DFT results

Task: estimate the rVV10 result for O2P3S3 (I4/mmm, tetragonal) (remark: doubtful: differences from other cells or methods may come from unequal k-meshes, smearings or other settings).
Answer: softest optical mode frequency at q = 0 (negative if unstable) -404.3 cm-1